First-principles data

[PBEsol] Ge₂LaPd₂ (I4/mmm, no. 139), (100) facet, 4.3 Å thin film: electronic density of states near the Fermi level (within about 0.2 eV) = 0.831 states/eV per atom
[PBEsol] LaIrP (I41md), (110) surface, 5.8 Å film: average nearest-neighbor distance ⟨dNN⟩ = 2.499 Å, film thickness measured between the outermost atomic centers = 4.164 Å, min. internuclear distance = 2.265 Å
[HSEsol] HfO₂ (Pca2₁, no. 29), (100) facet, 10.4 Å thin film (remark: doubtful: the cells may differ in a second way, such as a distortion that only some of them made, so their differences needn't come from the stated change): ionization energy = 8.3 eV
[LDA] Al₂InN₆Sc₃ (C2, no. 5), Sc_Al[0] defect (site 2 of 2), supercell of 36 atoms: computed largest eigenvalue gap in the neighborhood of the Fermi level = 1.082 eV, computed energy separation between the highest filled and lowest empty states = 1.082 eV
[PBE] CdHg₂S₄Sn (P4/mmm, no. 123) (remark: doubtful): electronic density of states near the Fermi level (within about 0.4 eV) = 0.192 states/eV per atom
[PBE] pyrite-type PdSe₂, S_Se defect, 1 out of 16: substitution energy = 0.2 eV
[MACE-MPA-0 (machine-learned potential)] ordered Sr₀.₅Ca₀.₅Pt₃O₄ (Pm3̄, no. 200): enthalpy of formation = -1.2 eV atom⁻¹
[rVV10] ordered Hf₀.₅Ti₀.₅GeTe₄ (Cm, no. 8), 2D form, 1L nanosheet: average nearest-neighbor distance ⟨dNN⟩ = 2.764 Å, thickness excluding van der Waals radii = 7.372 Å, unit cell dimension a = 4.002 Å, unit-cell parameter b = 11.06 Å